Computed values

PBEsol run on rhombohedral PbF₂ (R3̄m), S on the F site, biaxial ε∥ = -3% on (111), doping level 1/16 finished: ΔE_sub = 5.4 eV
PBEsol run on trigonal ordered Sn₀.₂Si₀.₈C (P3m1), B on the C site (site 4 of 5), 1/15 substitution (remark: doubtful: it includes the strain energy of another functional's geometry) finished: ΔE_sub = 1.5 eV
r2SCAN run on GeBi₂Te₄, Ti on the Bi site (site 2 of 2) in a sheet, 1/8 substitution (remark: doubtful: it includes the strain energy of another functional's geometry) finished: ΔE_sub = -1.1 eV
r2SCAN run on tetragonal HgInGaTe₄ (I4̄), Ge on the In site, 1/5 substitution (remark: doubtful) finished: ΔE_sub = 1.6 eV
r2SCAN run on hexagonal SrCuP (P6₃/mmc), Si on the P site, 1/8 substitution finished: ΔE_sub = 1.6 eV
LDA run on monoclinic ordered WS₁.₅Se₀.₅ (C2/m), Bi on the W site (next to 4 S and 2 Se), 1/8 substitution (remark: doubtful: it includes the strain energy of another functional's geometry) finished: ΔE_sub = 6.2 eV
LDA run on Heusler TiRu₂Al, Ga on the Al site, 1/8 substitution finished: ΔE_sub = 0.5 eV
LDA run on Ga3AlAs3Sb (Amm2), Pb substituting for Al, 1 in 4 (remark: doubtful: it includes the strain energy of another functional's geometry) finished: ΔE_sub = 1.6 eV
PBE run on monoclinic ordered PdTeSe₀.₅S₀.₅ (Pm), Cl on the Se site, 1/4 substitution finished: ΔE_sub = -0.1 eV
PET-OMat-S (machine-learned potential) run on ZnCdGeSiO6 (R3), Al substituting for Cd, 1 in 4 finished: ΔE_sub = -2.3 eV
MACE-MPA-0 (machine-learned potential) run on HfZr2SiO8 (I-4), Al substituting for Si, 1 in 4 finished: ΔE_sub = 1.3 eV
MACE-MPA-0 (machine-learned potential) run on orthorhombic Pb₃Hf₃N₈ (Imm2), C on the N site (site 4 of 4), 1/16 substitution finished: ΔE_sub = 2.9 eV
PBEsol run on hexagonal Ti₂InN (P6₃/mmc), S on the N site, 1/8 substitution finished: ΔE_sub = 2.0 eV
PBEsol run on bcc Fe (Im3̄m), Zn at a substitutional site, 1/32 substitution finished: ΔE_sub = 0.3 eV
r2SCAN+D3(BJ)-ATM run on rutile-type ZrO₂, Bi on the Zr site, 1/8 substitution finished: ΔE_sub = 8.5 eV
PET-OMat-S (machine-learned potential) run on orthorhombic AlGa₂As₃ (Imm2), Fe on the Ga site, 1/10 substitution finished: ΔE_sub = 1.8 eV
PBE run on ZnTlGaO4 (R3m), Cl substituting for O (next to 1 Ga), 1 in 16 finished: ΔE_sub = 2.3 eV
PBEsol run on rhombohedral ordered Ge₀.₃₇₅Si₀.₆₂₅ (R3m), Sb on the Si site (site 2 of 5), 1/20 substitution finished: ΔE_sub = 0.9 eV
SevenNet-0 (machine-learned potential) run on orthorhombic PbSi₂C₃ (Imm2), Ge on the Si site, 1/10 substitution finished: ΔE_sub = 1.2 eV
PBE run on orthorhombic ordered Ge₀.₂₅Si₀.₇₅O₂ (Cmmm), In on the Si site (site 2 of 2), 1/6 substitution finished: ΔE_sub = 6.2 eV
r2SCAN run on triclinic Sn₆Ge₃Si₅ (P1), Bi on the Sn site (site 5 of 6), 1/12 substitution finished: ΔE_sub = 0.7 eV
PBE run on TaWC (P3m1), B substituting for C, 1 in 9 (remark: doubtful: it includes the strain energy of another functional's geometry) finished: ΔE_sub = -0.1 eV
PBE run on trigonal TaSiC₂ (P3m1), As on the C site (site 5 of 6), 1/18 substitution (remark: doubtful: it includes the strain energy of another functional's geometry) finished: ΔE_sub = 1.3 eV
vdW-DF-C09 run on monoclinic WMo₂SnTe₈ (Pm), Sb on the Te site (site 8 of 8), 1/16 substitution (remark: doubtful: it includes the strain energy of another functional's geometry) finished: ΔE_sub = 0.6 eV
PET-OMat-S+D3(BJ) (machine-learned potential) run on 2H-MoSSe, I on the S site, biaxial ε∥ = +1.5% on (0001), doping level 1/8 finished: ΔE_sub = 1.2 eV
PBEsol run on orthorhombic TaW₃Si₈ (Cmmm), Al on the Si site (next to 5 Si, 1 Ta and 4 W), 1/24 substitution finished: ΔE_sub = 0.4 eV
vdW-DF-cx run on orthorhombic ordered Hf₀.₂₅Zr₀.₂₅Ti₀.₅O₂ (Pmm2), In on the Ti site (site 1 of 2), 1/4 substitution (remark: doubtful: it includes the strain energy of another functional's geometry) finished: ΔE_sub = 7.2 eV
PBEsol run on B3Al4NAs6 (Cm), In substituting for B (site 1 of 3), 1 in 9 finished: ΔE_sub = -0.7 eV
PBEsol run on tetragonal InB₂P₂As (I4̄m2), Te on the P site, 1/10 substitution finished: ΔE_sub = 1.8 eV
PBE run on monoclinic IrPtSi₂ (P2₁/m), Ag on the Ir site, 1/8 substitution (remark: doubtful: it includes the strain energy of another functional's geometry) finished: ΔE_sub = 2.4 eV
r2SCAN+rVV10 run on hexagonal Ge₂Sb₂Te₅, Pb on the Sb site, 1/8 substitution (remark: doubtful) finished: ΔE_sub = -0.6 eV
PET-OMat-S (machine-learned potential) run on NiAs-type NiTe (P6₃/mmc), Ga on the Ni site, biaxial ε∥ = +0.5% on (0001), doping level 1/16 finished: ΔE_sub = 0.8 eV